Simulation summary

a fit to the RPA's screening (on r2SCAN's bands) gives InNbO₄ (indium orthoniobate) (space group C2/m) an inverse range of the screening of 1.33 Å⁻¹.
r²SCAN predicts that Sm2Al3Ge4 (space group Cmce) has a density of 6.29 g/cm³, an energy above competing phases of 53 meV/atom and a states at Fermi level of 0.23 per eV per atom.
r²SCAN predicts that Zr6ZnTe2 (space group P-62m) has a resistivity at 300 K of a square wire 8 nm wide in r2SCAN of 83.4 μΩ cm.
r2SCAN, intrinsic part, bands filled at 300 K predicts that Zr₂Ir₃Si₅ (space group Ibam) has a spin Hall conductivity in r2SCAN with the spin along its own flow of 197 ħ/e S/cm and a spin Hall conductivity in r2SCAN of -4 ħ/e S/cm.